PET-OMAD-S (machine-learned potential) gives Zn$_6$Se$_5$Te in P31m an enthalpy of formation of -0.62 eV/atom.

PBEsol predicts that Ba2CuSi2O7 in P-421m has an enthalpy of formation of -2.61 eV/atom.

r2SCAN gives Li$_3$Zn$_5$Ag$_6$ intermetallic in Amm2 an enthalpy of formation of -0.12 eV/atom.

r2SCAN predicts that Fe4Co2SnSi in P-4m2 has an enthalpy of formation of -0.10 eV/atom.

MS1 gives PbAgSeF in P4/nmm (remark: doubtful: it includes the strain energy of another functional's geometry) an enthalpy of formation of -0.97 eV/atom.

LDA predicts that Zn$_8$N$_4$H$_3$F in C222 (remark: doubtful: it includes the strain energy of another functional's geometry) has an enthalpy of formation of -0.20 eV/atom.

r2SCAN gives Mg$_4$Co intermetallic in C2/c (remark: doubtful: it includes the strain energy of another functional's geometry) an enthalpy of formation of 0.08 eV/atom.

HSE06 predicts that AgTlGeF6 in P312 has an enthalpy of formation of -2.18 eV/atom.

PBEsol predicts that Co$_2$NiAg intermetallic in I4/mmm has an enthalpy of formation of 0.33 eV/atom.

LDA predicts that Ba2SrAg in R3m has an enthalpy of formation of 0.03 eV/atom.

r²SCAN+rVV10 predicts that ZrCoGe (zirconium cobalt germanide) in P4/nmm (remark: doubtful: it includes the strain energy of another functional's geometry) has an enthalpy of formation of -0.67 eV/atom.

r2SCAN predicts that SnPt$_2$Se$_6$ (tin platinum selenide) in P$\bar{3}$1m (remark: doubtful: it includes the strain energy of another functional's geometry) has an enthalpy of formation of -0.46 eV/atom.

HSE06 gives MnCu$_2$Zn$_6$ intermetallic in C2/m (remark: not the ground state; doubtful: it includes the strain energy of another functional's geometry) an enthalpy of formation of -0.02 eV/atom.

vdW-DF-C09 gives CuAuAg3 in C2/c (remark: doubtful: it includes the strain energy of another functional's geometry) an enthalpy of formation of 0.03 eV/atom.

r2SCAN predicts that Cs3RbLi4Si2O8 in P1 has an enthalpy of formation of -2.42 eV/atom.

PBEsol gives V$_6$CrOs$_5$ intermetallic in Immm an enthalpy of formation of -0.27 eV/atom.